Calculated properties

| Formula | Case | Functional | Remark | Energy change on moving the defect from bulk MoSi2 to the boundary (negative if energetically favourable) [eV] |
|---|---|---|---|---|
| diffusion of the Mo self-interstitial along the (103)[010] symmetric tilt grain boundary in C11b MoSi2 | - | PBEsol | not checked against measurements | -2.17 |
| diffusion of the pair of substitutional S and a vacancy on Si sites along the coincidence interface of tetragonal MoSi2(110) with N-terminated TiN(111) | matched at 4:9 surface cells, rotated by 0.1°, TiN strained by 0.9% and 0.6% | r2SCAN | this method missed its lab check; an idealized interface | -1.46 |